DFT results

Formula	Symmetry	System	Functional	Remark	Result	experimental value
(110)-oriented Co surface	Fm3̄m	7.4 Å film	DFT-PBE	-	density of states within about 0.2 eV of the Fermi level 1.042 states/eV per atom; spin polarisation near the Fermi level -73.06 %; largest spin moment on one atom 1.851 μB	-
K₃TaSb₂O₉	Cmmm	-	DFT-PBEsol	-	formation energy -2.0 eV per atom	-
Sc₂SeTe₂	-	sheet	DFT-PBE	doubtful	electron affinity 4.7 eV	-
rhombohedral Sb	-	Hᵢ× center, 32-atom cell, from the pure elements	DFT-PBEsol	-	formation energy 1.0 eV	-
(110)-oriented Cu₄OSe surface	P4̄3m	13.2 Å film	DFT-PBEsol	-	surface energy 0.1 J/m²	-
(001)-oriented TiAl₂ surface	I4₁/amd	17.9 Å film	revPBE	-	density of states within about 0.2 eV of the Fermi level 0.415 states/eV per atom	-
Mg2ZnCl6	-	S substituting for Cl (next to 1 Mg and 2 Zn) in a sheet, 1 in 18	DFT-PBE	doubtful	electron affinity 6.8 eV	-
Ni₄ZnCdO₈	I4̄	-	DFT-r2SCAN	-	net magnetic moment 0.3 μB per atom	-
(110)-oriented body-centered cubic Mo surface	-	8.9 Å film	DFT-PBEsol	-	surface energy 3.2 J/m²	Mo (Im-3m): mean surface energy 1.96 J/m² (solid-vapor, at the melting point)
(010)-oriented Sn₂Si₃C₂Ge₃ surface	Cm	3.8 Å film	DFT (LDA)	doubtful: it includes the strain energy of another functional's geometry	surface energy 0.9 J/m²	-
HfO2	P42/nmc	Cu substituting for Hf, 1 in 8	WC	-	calculated widest gap near the Fermi level 3.715 eV; calculated gap between filled and empty levels 0.345 eV	undoped HfO2 (phase not stated): band gap 6.0 eV
Cu₂AlInSn₂O₈	C2/m	-	DFT-PBEsol	-	density of states within about 0.4 eV of the Fermi level 0.228 states/eV per atom; spin polarisation near the Fermi level -34.32 %; largest spin moment on one atom 0.205 μB; energy of mixing from CuInSnO4 and CuAlSnO4 in the Imma structure 7.012 meV/atom	-
V3B4	Immm	(100) surface, 4.4 Å film	DFT-PBEsol	-	mean distance to the nearest neighbour 1.927 Å; distance between the film's outermost nuclei 2.958 Å; shortest distance between two atoms 1.707 Å	-
(112̄0)-oriented ordered Sc₀.₅Al₀.₅N surface	R3̄m	6.1 Å film	DFT-PBEsol	-	electron affinity 2.7 eV	-
GaAs	-	(10-10) film, about 10 Å thick, with N for the outermost As	DFT (LDA)	-	ionization potential 5.0 eV	-
Sn₃S₂Se₄	Cm	-	DFT-r2SCAN	doubtful: it includes the strain energy of another functional's geometry	formation energy -0.4 eV per atom	-
(100)-oriented LiBiSeTe surface	Pmn2₁	6.7 Å film	HSE06@PBE	-	electron affinity 4.1 eV	-
Ga₃AsP₂O₁₂	C2	-	DFT-r2SCAN	-	density 3.777 g/cm³; mean distance to the nearest neighbour 1.623 Å; lattice constant a 8.628 Å; lattice constant b 4.896 Å; lattice constant c 11.20 Å; β of the conventional cell 90.11 °	-
Hf₂ZrTi₂N₅	C2/m	-	DFT-r2SCAN	-	mean distance from Hf to its 6 nearest neighbours 2.221 Å	-
ordered TiGa₀.₅Al₀.₅	Cmmm	V_Ga× center, under +0.75% of biaxial strain in the (100) plane ({100} on the underlying tetragonal axes), 32-atom cell, from the pure elements	PET-OMat-S (machine-learned potential)	-	formation energy 2.5 eV	-
Cd₃CoSeS₃	Amm2	-	DFT-PBE	-	mean electron effective mass 2.81 electron masses	-
In₂Sb₂Te₃Se₃	-	sheet	DFT-HSE06	doubtful: it includes the strain energy of another functional's geometry	energy of mixing from InSbTe3 and InSbSe3 as such sheets 17.50 meV/atom	-
monoclinic Cr₅Te₈	C2/m	-	DFT-r2SCAN	-	density of states within about 0.4 eV of the Fermi level 0.277 states/eV per atom; spin polarisation near the Fermi level 60.84 %; largest spin moment on one atom 3.150 μB	-
ScCu3In2O6	C2/m	(010) surface, 4.9 Å film	DFT-PBE	doubtful: it includes the strain energy of another functional's geometry	surface energy 0.9 J/m²	-